DFT results

amorphous Si3N4, surface groups: 4.3 NH2/nm² + 4.3 NH/nm², reaction nPrCOOH → C4H7O2* + H* (by O-H scission, opening one of the surface's Si-N bonds; nPrCOOH = butanoic acid), at a gas pressure of 10 Pa, in a 1.16 nm² simulation cell | transition-state theory on ωB97M-V//r2SCAN+rVV10 (remark: r2SCAN+rVV10 missed its lab check on sticking probabilities; its edge-sharing tetrahedra may be unusually reactive; one patch of a glass that a learned potential made; the product can fall back, so it assumes a further step that takes 1 s; the slab has a lower form; with estimated vibrations) | log10 of the net rate per site in s⁻¹, ignoring competing reactions (150 °C) -0.4 | log10 of the net rate per site in s⁻¹, ignoring competing reactions (250 °C) -3.0 | log10 of the net rate per site in s⁻¹, ignoring competing reactions (350 °C) -4.8 | log10 of the net rate per site in s⁻¹, ignoring competing reactions (450 °C) -6.1
clean W(110) surface, reaction PhNMe2 → C8H10N* + H* (by C-H scission; PhNMe2 = N,N-dimethylaniline), at a gas pressure of 10 Pa, in a 1.13 nm² simulation cell | transition-state theory on rev-vdW-DF2//r2SCAN+rVV10 (remark: this method missed its lab check on sticking probabilities) | log10 of the net rate per site in s⁻¹, ignoring competing reactions (150 °C) 4.3 | log10 of the net rate per site in s⁻¹, ignoring competing reactions (250 °C) 4.3 | log10 of the net rate per site in s⁻¹, ignoring competing reactions (350 °C) 4.3 | log10 of the net rate per site in s⁻¹, ignoring competing reactions (450 °C) 4.3
amorphous Al2O3 with 7.2 OH per nm², reaction O-H* + SiMe3(NEt2) → O-SiMe3* + HNEt2 (SiMe3(NEt2) = (diethylamino)trimethylsilane), 1.11 nm² cell, gas at 10 Pa | transition-state theory on optB88-vdW//r2SCAN+rVV10 (remark: r2SCAN+rVV10 missed its lab check on sticking probabilities; one patch of a glass that a learned potential made; the slab has a lower form) | log10 of the net rate per site in s⁻¹, ignoring competing reactions (150 °C) -1.2 | log10 of the net rate per site in s⁻¹, ignoring competing reactions (250 °C) -1.6 | log10 of the net rate per site in s⁻¹, ignoring competing reactions (350 °C) -2.0 | log10 of the net rate per site in s⁻¹, ignoring competing reactions (450 °C) -2.2
amorphous SiO2 surface with an OH density of 4.1 nm⁻², reaction O-H* + HfI4 → O-HfI3* + HI at a full inhibitor layer of bis(dimethylamino)dimethylsilane (bound by SiMe2(NMe2)2 + H* → SiC4H12N* + C2H7N; 2.1 per nm²), at a gas pressure of 10 Pa, in a 1.45 nm² simulation cell | transition-state theory on rev-vdW-DF2//r2SCAN+rVV10 (remark: not checked against measurements; one patch of a glass that a learned potential made; the slab has a lower form; with estimated vibrations) | log10 of the net rate per site in s⁻¹, ignoring competing reactions (150 °C) -3.9 | log10 of the net rate per site in s⁻¹, ignoring competing reactions (250 °C) -3.5 | log10 of the net rate per site in s⁻¹, ignoring competing reactions (350 °C) -3.2
amorphous HfO2 surface with an OH density of 6.7 nm⁻², reaction C6H6N* + H2 → aniline + H* at a full inhibitor layer of aniline (bound by aniline + OH* → C6H6N* + H2O; 4.2 per nm²), at a gas pressure of 10 Pa, in a 1.19 nm² simulation cell | transition-state theory on optB88-vdW//r2SCAN+rVV10 (remark: r2SCAN+rVV10 missed its lab check on layers' densities and losses; a lower path may exist; one patch of a glass that a learned potential made; the loss may only thin the layer) | log10 of the net rate per site in s⁻¹, ignoring competing reactions (150 °C) -12.5 | log10 of the net rate per site in s⁻¹, ignoring competing reactions (250 °C) -8.7 | log10 of the net rate per site in s⁻¹, ignoring competing reactions (350 °C) -6.5 | log10 of the net rate per site in s⁻¹, ignoring competing reactions (450 °C) -5.1
bare Ru(0001), reaction Ru(chd)(CO)3 → C9H7O3Ru* + H* (by C-H scission; Ru(chd)(CO)3 = tricarbonyl(1,3-cyclohexadiene)ruthenium) at a full inhibitor layer of 3-hexyne (bound by hexyne → C6H9* + ½ H2; 3.2 per nm²), less one molecule per cell,, 1.57 nm² cell, gas at 10 Pa | transition-state theory on r2SCAN+rVV10 (remark: not checked against measurements; a product has no bond to the surface, and might desorb; assumes that the H is carried off; with estimated vibrations) | log10 of the net rate per site in s⁻¹, ignoring competing reactions (150 °C) -11.3 | log10 of the net rate per site in s⁻¹, ignoring competing reactions (250 °C) -9.9 | log10 of the net rate per site in s⁻¹, ignoring competing reactions (350 °C) -8.9
amorphous TiO2 surface with an OH density of 4.1 nm⁻², reaction O-H* + HfCl4 → O-HfCl3* + HCl at a full inhibitor layer of acetic acid (bound by AcOH + OH* → C2H3O2* + H2O; 4.1 per nm²), less one molecule per cell,, at a gas pressure of 10 Pa, in a 1.46 nm² simulation cell | transition-state theory on optB88-vdW//r2SCAN+rVV10 (remark: not checked against measurements; one patch of a glass that a learned potential made; with estimated vibrations) | log10 of the net rate per site in s⁻¹, ignoring competing reactions (150 °C) 4.2 | log10 of the net rate per site in s⁻¹, ignoring competing reactions (250 °C) 4.1 | log10 of the net rate per site in s⁻¹, ignoring competing reactions (350 °C) 4.1
clean (100) surface of TiN, reaction [CH3O]* + Ru(dmbd)(CO)3 → [CH3O]Ru(dmbd)(CO)2* + CO (Ru(dmbd)(CO)3 = tricarbonyl(2,3-dimethylbutadiene)ruthenium) at a full inhibitor layer of trimethoxy(propyl)silane (bound by Si(nPr)(OMe)3 → SiC5H13O2* + CH3O*; 1.7 per nm²), at a gas pressure of 10 Pa, in a 1.78 nm² simulation cell | transition-state theory on rev-vdW-DF2//r2SCAN+rVV10 (remark: not checked against measurements; its electronic state is in doubt; with estimated vibrations) | log10 of the net rate per site in s⁻¹, ignoring competing reactions (150 °C) -28.3 | log10 of the net rate per site in s⁻¹, ignoring competing reactions (250 °C) -23.4 | log10 of the net rate per site in s⁻¹, ignoring competing reactions (350 °C) -20.1
clean Mo(110) surface, reaction Hf(NMe2)4 → C8H23HfN4* + H* (by C-H scission; Hf(NMe2)4 = tetrakis(dimethylamido)hafnium) at a full inhibitor layer of (dimethylamino)trimethylsilane (bound by SiMe3(NMe2) → SiC5H14N* + ½ H2; 2.0 per nm²), less one molecule per cell,, at a gas pressure of 10 Pa, in a 1.54 nm² simulation cell | transition-state theory on rev-vdW-DF2//r2SCAN+rVV10 (remark: not checked against measurements; assumes that the H is carried off; its electronic state is in doubt; with estimated vibrations) | log10 of the net rate per site in s⁻¹, ignoring competing reactions (150 °C) 4.1 | log10 of the net rate per site in s⁻¹, ignoring competing reactions (250 °C) 4.1 | log10 of the net rate per site in s⁻¹, ignoring competing reactions (350 °C) 4.0
clean Cu(111) surface, reaction HfCpCl3 → Hf(C5H5)Cl2* + Cl* (HfCpCl3 = trichloro(cyclopentadienyl)hafnium) at a full inhibitor layer of acetylacetone (enol) (bound by Hacac → C5H7O2* + ½ H2; 2.7 per nm²), less one molecule per cell,, at a gas pressure of 10 Pa, in a 1.48 nm² simulation cell | transition-state theory on r2SCAN+rVV10 (remark: not checked against measurements; the inhibitors move aside, over an unknown barrier; the product can fall back, so it assumes a further step that takes 1 s; with estimated vibrations) | log10 of the net rate per site in s⁻¹, ignoring competing reactions (150 °C) 0.2 | log10 of the net rate per site in s⁻¹, ignoring competing reactions (250 °C) -2.5 | log10 of the net rate per site in s⁻¹, ignoring competing reactions (350 °C) -4.3
bare Pt(111), reaction MoCl5 → MoCl4* + Cl*, 1.07 nm² cell, gas at 10 Pa | transition-state theory on rev-vdW-DF2//r2SCAN+rVV10 (remark: this method missed its lab check on sticking probabilities; includes a change of the surface's moments; its electronic state is in doubt; the product can fall back, so it assumes a further step that takes 1 s) | log10 of the net rate per site in s⁻¹, ignoring competing reactions (150 °C) 1.0 | log10 of the net rate per site in s⁻¹, ignoring competing reactions (250 °C) 0.9 | log10 of the net rate per site in s⁻¹, ignoring competing reactions (350 °C) 0.8 | log10 of the net rate per site in s⁻¹, ignoring competing reactions (450 °C) 0.8